According to r²SCAN+rVV10//rev-vdW-DF2, dissociation of adsorbed SiFI₂ into SiFI* and I* on Si-terminated NbSi₂(10-12) (remark: the same calculation in rev-vdW-DF2 missed its lab check; the saddle has no imaginary mode on a rigid slab; the barrier may be too low, as DFT didn't follow the whole path) has an activation barrier from the adsorbed reactant of 0.00 eV.
According to PBE0-D3(BJ)/SMD//B3LYP-D4, the aqueous cleavage of the Si-Si bond of Si(OSiH3)(SiH3)2-SiH3 (a cluster model of silicon under its native oxide) by water (extra explicit H2O: 3, medium: pure water, path: associative, not the lowest found) (remark: this method missed its lab check) has a Gibbs energy barrier at 25 °C (largest rise from the reactants or any minimum reached first) of 117.7 kJ/mol.
According to transition-state theory on r²SCAN+rVV10, the reaction O-H* + MoO2Cl2 → O-MoO2Cl* + HCl on silicon (100)-(2×1) surface in which every dimer carries one OH group and one hydrogen atom (OH always on the same side of the row) (10 Pa gas pressure, 1.18 nm² cell) (remark: this method missed its lab check on sticking probabilities) has a Arrhenius activation energy of the reaction from the adsorbed state (250 °C) of 0.57 eV, a log10 of the prefactor of the reaction from the adsorbed state in s⁻¹ (250 °C) of 12.9, a log10 of the rate constant of the reaction from the adsorbed state in s⁻¹ (250 °C) of 7.3, a log10 of the reverse rate constant in s⁻¹ (250 °C) of 10.9 and a log10 of the reaction probability per collision (250 °C) of -2.6.
According to PBEsol on r²SCAN geometries, the extrinsic stacking fault on (111) in InP (space group F-43m) has a step in an electron's potential energy across the fault (going towards the cation face) of 0.024 eV.
According to B3LYP-D4/C-PCM with no outer waters, [In(CH₄N₂O)(H₂O)₅]³⁺ in aqueous solution (octahedral, singlet, ligand bound by 1 carbonyl O; ligand, in any protonation state: urea) has a bond length from In to the ligand's carbonyl O of 2.123 Å, a shortest bond length from In to water of 2.196 Å and a longest bond length from In to water of 2.224 Å.
At the LC-ωPBE-D3(BJ)/SMD//B3LYP-D4 with no outer waters level, the aqueous conversion of [Zn(NO3)(H2O)5]⁺ (octahedral, singlet, ligand bound by 1 O) to [Zn(NO3)(H2O)4]⁺ (octahedral, singlet, ligand bound by 2 O) (balanced by liquid water; ligand, in any protonation state: nitrate) (remark: not checked against measurements) shows a standard Gibbs energy change at 25 °C of -8.0 kJ/mol.
At the HSE06 + Boltzmann transport with a constant relaxation time level, YNi₂Al₃ (space group P6/mmm) (at the r2SCAN equilibrium geometry) (remark: the same calculation in r2SCAN missed its lab check on Hall coefficients for a constant mean free path; the mean Hall coefficient's sign depends on the scattering that is assumed) shows an ordinary weak-field Hall coefficient at 295 K (negative if electron-like) (field along a) of 3.96 ×10⁻¹⁰ m³/C, an ordinary weak-field Hall coefficient at 295 K (negative if electron-like) (field along c) of -0.999 ×10⁻¹⁰ m³/C and an ordinary weak-field Hall coefficient at 295 K (negative if electron-like) (averaged over directions) of 2.31 ×10⁻¹⁰ m³/C.
According to harmonic transition-state theory on r²SCAN+rVV10//rev-vdW-DF2, the reaction TiCp2* → Ti(Cp)* + (Cp)* on Al-terminated Al3Ti(110) (remark: the same calculation in rev-vdW-DF2 missed its lab check on barriers) has a log10 of the backward rate constant in s⁻¹ (300 °C, per site at unit coverages) of 6.2.
According to HSE06 ΔSCF on r²SCAN+rVV10 geometries, an N atom (bonded to 2 C and Zr; one of 4 alike) of gaseous tetrakis(ethylmethylamido)zirconium (Zr(NEtMe)4) (isolated molecular species) (remark: its lab check passed, but lacked some of these elements) has a core-level N 1s binding energy (from the vacuum level, calibrated to one measured line) of 402.67 eV and a core-level N 1s binding-energy shift (relative to N bonded to 3 H in gaseous NH3) of -2.85 eV.
At the transition-state theory on r²SCAN+rVV10 level, one H2O molecule in fluorosilicate glass (SiOF) with 7% F (modelled as Si36F8O68) (remark: not checked against measurements; the glass is a bond-switching model; uncertain by an order of magnitude or more; a real film may be far more permeable; in some cells one of the path's saddles is unconfirmed, so the barrier may be too low) shows a log10 of the permeability in mol/(m s Pa) (dilute gas, 200 °C, median over 5 cells) of -14.9, a log10 of the permeability in mol/(m s Pa) (dilute gas, 400 °C, median over 5 cells) of -14.9 and a log10 of the permeability in mol/(m s Pa) (dilute gas, 900 °C, median over 5 cells) of -14.7.
According to optB88-vdW on rev-vdW-DF2 geometries, an ordered monolayer of the amine C4H11N (R-NH2 → RNH2*, R = butyl) on bare anatase TiO2(101) (2.58 molecules per nm², 1 per cell) (remark: this kind of calculation missed its lab check; such changes were mostly too negative) has a change in work function on coating (the step in the vacuum level, with no band bending) of -1.87 eV.
According to detailed balance with unit sticking on RPBE//rev-vdW-DF2, CH₃CH(OH)CH₂NCH₂ adsorbed at the Ni-terminated (100) face of δ-Ni₂Si, with axes b < a < c (remark: the same calculation in rev-vdW-DF2 missed its lab check on binding energies) has a log10 of the desorption rate constant in s⁻¹ (200 °C) of 11.0, a log10 of the desorption rate constant in s⁻¹ (300 °C) of 12.2 and a log10 of the desorption rate constant in s⁻¹ (400 °C) of 13.0.
At the r²SCAN level, Re-for-Ti substitution in amorphous Ti₄₂C₁₇N₄₁ (site average) (remark: a learned potential made the glass) shows a Bader charge of Re of 1.47 e, a Bader volume of Re of 13.0 Å³, a magnetic moment of Re of 0.0 μB and a distance from Re to its nearest atom of 1.98 Å.
At the HSE06 at r²SCAN's lattice level, Ga on Si's site next to interstitial C in 4H-SiC (space group P63mc) (4H polytype, charge +1, Cs symmetry) shows a bond length C-C (at the defect) of 1.243 Å.
At the PBE0-D3(BJ)//ωB97X-D3(BJ) level, gaseous TaO(OMe)3 (name: trimethoxooxotantalum) (remark: not checked against measurements) shows a vertical ionization energy of 9.81 eV and an adiabatic ionization energy of 9.17 eV.
At the scalar-relativistic r²SCAN level, an isolated pair of neutral Mn and Rb atoms (lowest electronic state found, classical scattering by the repulsive part of the potential, by centre-of-mass energy) (remark: not checked against measurements) shows a momentum-transfer cross section (at 100 eV) of 3.91 Å², a momentum-transfer cross section (at 300 eV) of 2.41 Å², a momentum-transfer cross section (at 1000 eV) of 1.30 Å² and a momentum-transfer cross section (at 3000 eV) of 0.651 Å².
According to DD-RSH-CAM, a calcium substitutional on tantalum (CaTa) in B-Ta₂O₅ has an emission width at 300 K (electron capture at charge -2) of 0.88 eV.
At the r²SCAN+rVV10 on rescaled rev-vdW-DF2 geometries level, substitutional Ga on one Si site 0.5 Å below the Si-terminated (112) surface of tetragonal MoSi₂ (remark: the same calculation in rev-vdW-DF2 missed its lab check on pure metals) shows a substitution energy (Ga taken from gaseous GaH3 minus 3/2 H2, Si returned to solid Si) of -1.54 eV and a segregation energy (from the like site 4.4 Å deep, negative if this site is favored) of -0.56 eV.
At the HSE06 level, a sodium interstitial (Naᵢ) in α-quartz SiO₂ (space group P3₂21) (spin magnetic moments of 1 and 0 μB in charge states 0 and -1, respectively, metastable in charge state -1) (remark: one charge is never the lowest (negative U); one vibration describes it poorly; such values missed their lab check) shows a Huang Rhys factor (charge 0, from the geometry of charge -1) of 94, an effective phonon energy (charge 0, along the 0/-1 configuration coordinate) of 34 meV, a Huang Rhys factor (charge -1, from the geometry of charge 0) of 35, an effective phonon energy (charge -1, along the 0/-1 configuration coordinate) of 50 meV and an emission width at 0 K (hole capture at charge -1) of 0.62 eV.
At the PBEsol level, the (7 7 -2) facet of W (space group Im-3m) (off-cut from (110), not reconstructed) (remark: not checked against measurements) shows a surface energy of 3.84 J/m².
According to PBEsol, ZrO₂ (polar orthorhombic, Pca2_1) with Ca on 3.12% of cation sites and O-site vacancies of which 1.56% of O sites are compensating and 3.12% uncompensated (zero external stress, random alloy modelled by one Zr₃₁CaO₆₁ SQS) (remark: not checked against measurements) has a lattice constant a of 5.256 Å, a lattice constant b of 5.051 Å and a lattice constant c of 5.076 Å.
At the ωB97X-D3(BJ) level, the transition state of the gas-phase reaction HfCp2Cl2 + cyclo[OSiH2OSiH2] → Hf(OSiH2OSiH2Cl)Cp2Cl (singlet path; second reactant: a molecular model of a siloxane ring of two Si; surface modeled: silica) shows a magnitude of the imaginary frequency of 103 cm-1 and a total Hirshfeld charge on the first reactant's atoms of 0.21 e.
According to transition-state theory on optB88-vdW//r²SCAN+rVV10, the reaction EtOH → C2H5O* + H* (by C-H scission; EtOH = ethanol) on bare Pt(111) (1.07 nm² cell, gas at 10 Pa) (remark: r2SCAN+rVV10 missed its lab check on sticking probabilities; its electronic state is in doubt) has a Arrhenius activation energy of the reaction from the adsorbed state (250 °C) of 0.54 eV, a log10 of the rate constant of the reaction from the adsorbed state in s⁻¹ (250 °C) of 8.0, a log10 of the reverse rate constant in s⁻¹ (250 °C) of 4.8 and a log10 of the reaction probability per collision (250 °C) of -2.6.
According to HSE06, polar orthorhombic HfO₂ (space group 29) with a cation-site Si fraction of 6.25% (σ = 0, Hf₃₀Si₂O₆₄ SQS (one configuration), monodomain, direction 1 = longest axis, direction 3 = +P defined from the fluorite structure) (remark: not checked against measurements; uncertain, as one strain is very soft) has a piezoelectric constant d33 of -6.2 pm/V, a piezoelectric constant d31 of -17.3 pm/V, a piezoelectric constant d32 of 1.8 pm/V, a piezoelectric constant d15 of -44.4 pm/V and a piezoelectric constant d24 of 5.0 pm/V.